{"compound": "tetragonal magnesium boron nitride", "space_group": "P4/mmm", "method": "DFT (r2SCAN)", "C33 [GPa]": 291.5, "C44 [GPa]": 27.07, "VRH Poisson's ratio": 0.299, "isotropic aggregate VP [km/s]": 8.540, "transverse acoustic velocity vT in polycrystalline form [km/s]": 4.574, "Debye temperature from elastic constants [K]": 692.1}
{"compound": "hexagonal ZrAuZn4", "space_group": "P6/mmm", "method": "DFT (PBEsol)", "C33 [GPa]": 187.2, "C44 [GPa]": 37.19, "direction-averaged ωp [eV]": 5.245, "intraband plasma frequency ωp (E ∥ ab) [eV]": 4.671, "Drude ħω_p (c-axis component) [eV]": 6.238, "orientationally averaged ρλ figure of merit [10⁻¹⁶ Ω m²]": 11.95}
{"compound": "tetragonal CuTiGe", "space_group": "I4/mmm", "method": "DFT (PBEsol)", "C33 [GPa]": 289.0, "C44 [GPa]": 68.63, "direction-averaged ωp [eV]": 3.754, "intraband plasma frequency ωp (E ∥ ab) [eV]": 3.969, "Drude ħω_p (c-axis component) [eV]": 3.281, "orientationally averaged ρλ figure of merit [10⁻¹⁶ Ω m²]": 17.12}
{"compound": "BaGa2SiN4", "space_group": "I-42m", "method": "DFT (PBEsol)", "C33 [GPa]": 151.4, "C44 [GPa]": 69.35, "VRH Poisson's ratio": 0.320, "isotropic aggregate VP [km/s]": 6.198, "transverse acoustic velocity vT in polycrystalline form [km/s]": 3.189, "Debye temperature from elastic constants [K]": 454.4}
{"compound": "hexagonal ZrNi2Hg3", "space_group": "P6/mmm", "method": "DFT (PBEsol)", "C33 [GPa]": 196.0, "C44 [GPa]": 50.53, "VRH Poisson's ratio": 0.377, "isotropic aggregate VP [km/s]": 3.762, "transverse acoustic velocity vT in polycrystalline form [km/s]": 1.670, "Debye temperature from elastic constants [K]": 214.2}
{"compound": "AgLi4NBr2", "space_group": "R-3m", "method": "PBE0-1/3", "C33 [GPa]": 74.31, "C44 [GPa]": 15.31, "VRH Poisson's ratio": 0.310, "isotropic aggregate VP [km/s]": 4.030, "transverse acoustic velocity vT in polycrystalline form [km/s]": 2.114, "Debye temperature from elastic constants [K]": 278.3}
{"compound": "rhombohedral La2AsBi", "space_group": "R-3m", "method": "hybrid DFT (HSE06)", "C33 [GPa]": 94.82, "C44 [GPa]": 49.84, "VRH Poisson's ratio": 0.248, "isotropic aggregate VP [km/s]": 3.904, "transverse acoustic velocity vT in polycrystalline form [km/s]": 2.259, "Debye temperature from elastic constants [K]": 233.2}
{"compound": "tetragonal Ti3Mo2Ni", "space_group": "P4/mmm", "method": "DFT (PBEsol)", "C33 [GPa]": 282.3, "C44 [GPa]": 26.74, "direction-averaged ωp [eV]": 5.216, "intraband plasma frequency ωp (E ∥ ab) [eV]": 5.626, "Drude ħω_p (c-axis component) [eV]": 4.280, "orientationally averaged ρλ figure of merit [10⁻¹⁶ Ω m²]": 7.475}
{"compound": "tetragonal CaRuCoSi2", "space_group": "I-4m2", "method": "DFT (PBEsol)", "C33 [GPa]": 177.1, "C44 [GPa]": 73.16, "direction-averaged ωp [eV]": 3.916, "intraband plasma frequency ωp (E ∥ ab) [eV]": 3.652, "Drude ħω_p (c-axis component) [eV]": 4.397, "orientationally averaged ρλ figure of merit [10⁻¹⁶ Ω m²]": 13.23}
{"compound": "BaCaHg2Al2", "space_group": "P-3m1", "method": "BEEF-vdW", "C33 [GPa]": 56.78, "C44 [GPa]": 21.35, "VRH Poisson's ratio": 0.210, "isotropic aggregate VP [km/s]": 3.438, "transverse acoustic velocity vT in polycrystalline form [km/s]": 2.083, "Debye temperature from elastic constants [K]": 225.7}
{"compound": "trigonal NaGaPH", "space_group": "P3m1", "method": "DFT (PBEsol)", "C33 [GPa]": 39.26, "C44 [GPa]": 20.39, "VRH Poisson's ratio": 0.215, "isotropic aggregate VP [km/s]": 5.013, "transverse acoustic velocity vT in polycrystalline form [km/s]": 3.020, "Debye temperature from elastic constants [K]": 386.2}
{"compound": "rhombohedral ZnY2GeO6", "space_group": "R-3", "method": "DFT (PBEsol)", "C33 [GPa]": 204.8, "C44 [GPa]": 38.51, "VRH Poisson's ratio": 0.348, "isotropic aggregate VP [km/s]": 5.788, "transverse acoustic velocity vT in polycrystalline form [km/s]": 2.793, "Debye temperature from elastic constants [K]": 418.8}